Within r2SCAN, Na5ClF4 (C2/m) is found to have an atomic volume of 14 A^3/atom.